DFT results

Crystal  Space group  Case  Method  Result
rhombohedral CsAg$_{2}$RhF$_{6}$  R-3  uniaxially strained by +1.6% along [11-20]  DFT-PBEsol  E$_{strained}$ − E$_{unstrained}$ 0.380 meV atom⁻¹; uniaxial tensile stress (negative in compression) 0.445 GPa
tetragonal BaSb$_{2}$O$_{6}$  P4/mmm  -  LAK  D(E) averaged from about 0.2 eV below to about 0.2 eV above E$_{F}$ 0.153 states/eV per atom